Ge3Si3N8 [C2], +3% biaxial strain in the (001) plane | DFT (PBEsol) | energy relative to the unstrained cell 26.48 meV/atom | mean in-plane stress, positive in tension 13.19 GPa
LuSc3Ga2Al2O12 [R3], +2.4% uniaxial strain along [0001] | DFT (PBEsol) (remark: doubtful: it includes the strain energy of another functional's geometry) | energy relative to the unstrained cell 8.693 meV/atom
Sn₂PbBaO₆ [P4/mmm, #123], (001) plane strained biaxially by -0.8% | SevenNet-0 (machine-learned potential) | energy relative to the unstrained cell 1.689 meV/atom | mean in-plane stress, positive in tension -2.397 GPa
Zn₂SrGe₂ [I4/mmm, #139], -2% strain applied along the [100] axis | SevenNet-l3i5 (machine-learned potential) | energy relative to the unstrained cell 1.300 meV/atom | uniaxial stress, positive in tension -0.996 GPa
NiCo₂VSi₂ [Pmc2₁, #26], (001) plane strained biaxially by +0.8% | SevenNet-0 (machine-learned potential) | energy relative to the unstrained cell 0.804 meV/atom | mean in-plane stress, positive in tension 1.352 GPa
NbHfC₂ [P4/mmm, #123], (001) plane strained biaxially by +3% | PET-OMat-S (machine-learned potential) | energy relative to the unstrained cell 36.81 meV/atom | mean in-plane stress, positive in tension 15.43 GPa
ZrTi2O [Cmmm], +3.6% shear strain between [001] and [100] | PET-OMAD-S (machine-learned potential) | energy relative to the unstrained cell 2.520 meV/atom | shear stress 1.051 GPa
PbCdSeTe [R3m], -2.4% biaxial strain in the (10-10) plane | DFT (PBE) | energy relative to the unstrained cell 7.620 meV/atom | mean in-plane stress, positive in tension -1.689 GPa
ZrTi4N5 [Immm], +2% biaxial strain in the (001) plane, other dimensions held | PET-OMAD-S (machine-learned potential) | energy relative to the unstrained cell 13.99 meV/atom | mean in-plane stress, positive in tension 10.97 GPa
Ru2GeSi [P21], +1.5% biaxial strain in the (001) plane, other dimensions held | DFT (PBEsol) | energy relative to the unstrained cell 8.377 meV/atom | mean in-plane stress, positive in tension 6.352 GPa
Sn₈CuAu [C222, #21], -2% strain applied along the [100] axis | MACE-MPA-0 (machine-learned potential) | energy relative to the unstrained cell 1.233 meV/atom | uniaxial stress, positive in tension -0.771 GPa
Nb₂W [P3̄m1, #164], (0001) plane strained biaxially by -0.5% | PET-OMAD-S (machine-learned potential) | energy relative to the unstrained cell 0.464 meV/atom | mean in-plane stress, positive in tension -0.871 GPa
FeNiB2 [Pmc21], +1.6% uniaxial strain along [010], other dimensions held | PET-OMat-S (machine-learned potential) | energy relative to the unstrained cell 2.856 meV/atom | uniaxial stress, positive in tension 6.991 GPa
Si₂CGe [Pmn2₁, #31], [001]–[010] shear strain: +2.4% | MACE-MPA-0 (machine-learned potential) (remark: doubtful: it relaxed to a cell whose proportions differ from the given one's by over 8%) | energy relative to the unstrained cell 1.680 meV/atom | shear stress 1.528 GPa
V₃Ga₃N₈ [P6̄, #174], -1.6% strain applied along the [112̄0] axis | revPBE (remark: doubtful: it includes the strain energy of another functional's geometry) | energy relative to the unstrained cell 3.606 meV/atom
InSc₆N₇ [R3̄m, #166], +1.5% strain applied along the [112̄0] axis | DFT (PBE) | energy relative to the unstrained cell 2.718 meV/atom | uniaxial stress, positive in tension 5.076 GPa
SnSi₆C₇ [R3m, #160], -3% strain applied along the [11̄00] axis | DFT (PBEsol) | energy relative to the unstrained cell 13.11 meV/atom | uniaxial stress, positive in tension -12.56 GPa
Co₃Ir [Cmc2₁, #36], (001) plane strained biaxially by -0.8% | PET-OMat-S (machine-learned potential) | energy relative to the unstrained cell 1.742 meV/atom | mean in-plane stress, positive in tension -2.916 GPa
CaBi2SnO6 [R-3], +1.5% biaxial strain in the (0001) plane | AM05 | energy relative to the unstrained cell 3.866 meV/atom | mean in-plane stress, positive in tension 2.909 GPa
ordered TiSi₀.₅Ge₀.₅ [C2/m, #12], (001) plane strained biaxially by +2.4% | RPBE (remark: doubtful) | energy relative to the unstrained cell 8.124 meV/atom
ordered InP₀.₈As₀.₂ [R3m, #160], (0001) plane strained biaxially by -3% | DFT (PBE) | energy relative to the unstrained cell 19.95 meV/atom | mean in-plane stress, positive in tension -4.081 GPa
NiFe₃B₂ [Fmm2, #42], (001) plane strained biaxially by +2% | PET-OMat-S (machine-learned potential) | energy relative to the unstrained cell 8.910 meV/atom | mean in-plane stress, positive in tension 7.719 GPa
MgPb₂SSe₂ [Immm, #71], (010) plane strained biaxially by +3% | DFT (PBE) | energy relative to the unstrained cell 18.16 meV/atom | mean in-plane stress, positive in tension 3.299 GPa
HfZr2TiSi4 [Pm], +0.8% biaxial strain in the (100) plane | MACE-MPA-0 (machine-learned potential) | energy relative to the unstrained cell 2.298 meV/atom | mean in-plane stress, positive in tension 2.678 GPa
BaSrFeBiO6 [F-43m], +2.4% biaxial strain in the (001) plane | MACE-MPA-0 (machine-learned potential) (remark: not the ground state) | energy relative to the unstrained cell 10.60 meV/atom | mean in-plane stress, positive in tension 4.760 GPa
Zr5Al2C3 [R-3m], -0.8% uniaxial strain along [0001] | PET-OMAD-S (machine-learned potential) | energy relative to the unstrained cell 0.485 meV/atom | uniaxial stress, positive in tension -1.234 GPa
HfMo3N4 [P2/m], -1% biaxial strain in the (001) plane | MACE-MPA-0 (machine-learned potential) | energy relative to the unstrained cell 3.908 meV/atom | mean in-plane stress, positive in tension -6.076 GPa
InGa2AlO6 [Cm], -1% uniaxial strain along [001] | DFT (PBE) | energy relative to the unstrained cell 0.812 meV/atom | uniaxial stress, positive in tension -2.112 GPa
ordered Ga₀.₅Al₀.₅P [R3m, #160], (0001) plane strained biaxially by -3% | SevenNet-0 (machine-learned potential) | energy relative to the unstrained cell 17.96 meV/atom | mean in-plane stress, positive in tension -4.754 GPa
ordered Ga₀.₇₅Al₀.₂₅As [P4̄m2, #115], (001) plane strained biaxially by -1% | DFT (PBEsol) | energy relative to the unstrained cell 1.639 meV/atom | mean in-plane stress, positive in tension -1.154 GPa
GaIn₄P₃As₂ [R3m, #160], ε_biax = +2.4% in the (0001) plane, all other strains zero | PET-MAD-S 1.6 (machine-learned potential) | energy relative to the unstrained cell 13.08 meV/atom | mean in-plane stress, positive in tension 3.211 GPa
Pt6TiSi2 [P-6], -3% biaxial strain in the (0001) plane, other dimensions held | PET-OMat-S (machine-learned potential) | energy relative to the unstrained cell 43.95 meV/atom | mean in-plane stress, positive in tension -16.81 GPa